An O atom (neighbours Ga at 1.94 Å (which has 5 O), In at 2.28 Å (6 O), In at 2.33 Å (5 O), Zn at 2.34 Å (5 O), In at 2.43 Å (6 O)) in a-InGaZnO4 (pristine, quenched model 6, 1 eV broadening, energies calibrated against the measured ZnO peak) was studied in LAK with a full core hole on r2SCAN geometries (remark: not checked against measurements; a learned potential made the glass), where its oxygen K-edge photoabsorption cross section at peak 1 of 3 equals 0.94 Mb, its O K-edge XANES peak height (absolute cross section, 2nd of 3 peaks) equals 0.94 Mb and its O K-edge XANES peak cross-section (peak 3 of 3) equals 0.91 Mb.